First-principles data

Within HSE06 with spin–orbit coupling, electrons in the conduction band of antifluorite dirubidium telluride in Fm-3m, no. 225 is found to have a maximum power factor divided by relaxation time at room temperature of 2.3 ×10¹⁰ W/(m K² s), a maximum power factor divided by relaxation time at 600 K of 6.4 ×10¹⁰ W/(m K² s) and a maximum power factor divided by relaxation time at 900 K of 11 ×10¹⁰ W/(m K² s).